Simulation summary

Crystal & Symmetry & Functional & Density of states N(E) averaged over approximately E_F ± 0.2 eV [states/eV per atom] \\
\hline
Sc₄InN₂S & P6̄m2 & r2SCAN & 0.426 \\